Calculated properties

* bare Si(001)-2×1 surface, reaction SiH3CH3(g) → SiH2CH3* + H* (dissociative adsorption) at facing atoms of two dimer rows (bare Si and bare Si), 2.36 nm² cell: r²SCAN+rVV10 transition-state interatomic distance of the Si–Si bond made in the reaction 3.19 angstrom, d(H–Si) at the TS (bond formed) 1.70 angstrom, TS bond length of the Si–H bond that is cleaved 1.64 angstrom, lower bound on ν$_{imag}$ at the transition state 48 cm^-1